Calculated properties

Q: What does a mean-field microkinetic model on rev-vdW-DF2 (worse than guessing on published processes) give for thermal atomic layer deposition of Ru on Ru(10-11) from Ru(chd)(CO)<sub>3</sub> and NH<sub>3</sub>, with the metal precursor dosed first (doses: 10 Pa for 2 s then 100 Pa for 10 s, with 5 s purges, chd: 1,3-cyclohexadiene) (remark: this model missed its lab check; the precursor already loosens a ligand as it lands; the model has no sink for the precursor's carbon, so any that stays limits growth; by-products leave only because the model's crowding weakens their binding; unlimited, CVD-like growth from an endless supply of gas, with solid C favoured)?
A: The net GPC (Ru, 100 °C) is 2.2 atoms/nm², the net GPC (Ru, 200 °C) is 1700 atoms/nm², the net GPC (Ru, 300 °C) is 100000 atoms/nm² and the net GPC (Ru, 400 °C) is 62000 atoms/nm².